Simulation summary

compound & symmetry & method & formation energy from the elements [eV per atom] & lab value \\
\hline
pyrite-type OsS$_{2}$ & Pa$\bar{3}$, no. 205 & r²SCANh & -0.55 & formation enthalpy -146 kJ/mol (298 K) \\
BaCuTeF & P4/nmm & DFT-PBE & -1.94 & - \\
cubic Y$_{2}$O$_{3}$ & - & revPBE & -3.42 & formation enthalpy -1905.3 kJ/mol (298 K) \\
AlB2-type YB$_{2}$ & - & DFT-r2SCAN & -0.63 & - \\
Cd2SnO4 & Pbam & BLYP & -1.28 & - \\
pyrite-type MnTe$_{2}$ & Pa$\bar{3}$, no. 205 & LAK & -0.39 & formation enthalpy -123.4 kJ/mol, or -0.4263 eV/atom (cubic, 298 K) \\
Cs$_{2}$AgSbCl$_{6}$ double perovskite & - & vdW-DF-cx & -1.45 & - \\
Nd$_{3}$Ni$_{13}$B$_{2}$ & P6/mmm, no. 191 & PBE0 & -0.35 & - \\